DFT results

Zn(acac)2 adsorbed on bare Cu(111) (coverage 0.67 per nm², intact) was studied in r2SCAN+rVV10, where its shortest Zn_ads–Cu_surf bond distance equals 2.54 Å, its shortest C_ads–Cu_surf bond distance equals 2.27 Å, its largest Δd(Zn-O) on adsorption equals 0.169 Å, its maximum adsorption-induced C–C bond length change equals 0.034 Å and its largest Δd(C-O) on adsorption equals -0.017 Å.